Calculated properties

formula	symmetry	case	functional	remark	result
gaseous LuCl2	-	name: lutetium dichloride	G0W0@ωB97X-D3(BJ)//ωB97X-D3(BJ)	not checked against measurements	binding energy of the occupied level numbered 1 from the HOMO, degenerate sets counted once 7.3 eV; binding energy of the occupied level numbered 2 from the HOMO, degenerate sets counted once 11.6 eV; binding energy of the occupied level numbered 3 from the HOMO, degenerate sets counted once 11.8 eV; binding energy of the occupied level numbered 4 from the HOMO, degenerate sets counted once 12.2 eV; binding energy of the occupied level numbered 5 from the HOMO, degenerate sets counted once 13.0 eV; binding energy of the occupied level numbered 6 from the HOMO, degenerate sets counted once 17.3 eV
reaction Ru(PhEt)(chd)* → Ru(chd)* + PhEt* on Ru(10-15) precovered with 11.8 H per nm²	-	1.69 nm² cell, PhEt: ethylbenzene, chd: 1,3-cyclohexadiene	harmonic transition-state theory on optB88-vdW//rev-vdW-DF2	the same calculation in rev-vdW-DF2 missed its lab check on clean surfaces' barriers; an adsorbate's ring lies on the surface, and has nearly left its metal; the barrier may be too high, as the path starts above the reactants' lowest state; may be too fast, as any rise to the separated fragments isn't counted	decadic logarithm of the forward rate coefficient in s⁻¹ at 200 °C 8.8; decadic logarithm of the forward rate coefficient in s⁻¹ at 300 °C 9.6; decadic logarithm of the forward rate coefficient in s⁻¹ at 400 °C 10.1
formation of Nb(GeH2F)F4 from NbF5 and GeH2 via gas-phase insertion	-	-	transition-state theory with Eckart tunneling on PBE0-D3(BJ)//ωB97X-D3(BJ)	the same calculation in ωB97M-V missed its lab check on rates; in ωB97M-V at 300 °C it's limited by collisions, so only an upper bound; overstated, as the saddle lies below the reactants; may be far slower at low pressure	decadic logarithm of the reaction rate constant in cm³ per molecule per second at 100 °C in the high-pressure limit -9.5; decadic logarithm of the reaction rate constant in cm³ per molecule per second at 200 °C in the high-pressure limit -9.5; decadic logarithm of the reaction rate constant in cm³ per molecule per second at 300 °C in the high-pressure limit -9.4; decadic logarithm of the reaction rate constant in cm³ per molecule per second at 400 °C in the high-pressure limit -9.4
SiO2/Si(001)	-	Si atom (bonded to 1 H at 1.69 Å and 4 Si at 2.34 to 2.54 Å; bonded to the added H; 8.0 Å into the Si from the other interface) at interstitial H (charge -1; 8.9 Å into the Si from the interface) in a stack	PBEsol ΔSCF on HSE06 geometries	atoms' shifts narrowly missed their lab check; one small model of the interface; the frozen core made Si's shifts 12% too large in test molecules	ΔEB(Si 2p) relative to the same atom in the defect-free system -0.45 eV; contribution of initial-state effects to the silicon 2p XPS shift compared with the same atom without the defect -0.46 eV; final-state (screening) contribution to the Si 2p binding energy shift relative to the same atom in the defect-free structure 0.01 eV
hafnium zirconate	Pc, #7	chromium on the hafnium site, polar orthorhombic phase, Hf and Zr in alternate (001) planes, charge -1, spin 3/2, about C1 symmetry, nucleus: Cr with 6 O at 1.94 to 2.21 Å, part of the defect and with the most spin	PBEsol on HSE06 geometries	transition-metal guests' couplings missed their lab check; the orbital term is left out, and may be large	A_iso(⁵³Cr) 28.1 MHz; ⁵³Cr dipolar hyperfine coupling A_dip (A∥ = A_iso + 2A_dip) 1.69 MHz
2H-aluminium nitride	-	defect pair of yttrium on the aluminum site and a nitrogen monovacancy, charge -1, spin 1, about Cs symmetry, nucleus: Y with 4 N at 2.20 to 2.89 Å, part of the defect and with the most spin	DFT-HSE06	hardly checked against measurements for such a metal; the ground state is unsure; the orbital term is left out, and may be large; the isotropic part lacks core polarization	⁸⁹Y isotropic hyperfine coupling constant -11.3 MHz; A_dip(⁸⁹Y) (A∥ = A_iso + 2A_dip) -3.52 MHz
amorphous HfO2 surface with 6.7 OH groups per nm²	-	band of the bend of OH bonded to two Hf (the 4th highest in wavenumber of 6 such; 2 modes per cell), supercell cross-section 1.2 nm²	DFT-PBEsol	not checked against measurements; one small patch, and a learned potential made the glass; rough, from few k-points	integrated IR absorption intensity per cell, summed over both in-plane polarisations 300 km/mol
amorphous Ga-Zn oxide (Ga:Zn = 1:2)	-	Ga atom (bonded to 4 O; 3.78 Å from the defect) at an O vacancy holding one H (charge -1; as H on metal; the missing O was bonded to 3 Ga; nearest metals Ga at 1.5 Å, Ga at 1.9 Å, Ga at 2.0 Å, Zn at 2.5 Å and Zn at 3.4 Å)	HSE06 on r2SCAN geometries	such values missed their lab check; a learned potential made the glass; it may ionize in a larger cell; metals trap two of the electrons, and in HSE06 such forms are almost never as stable as charge +1	C_Q (e²qQ/h) of ⁷¹Ga -19.8 MHz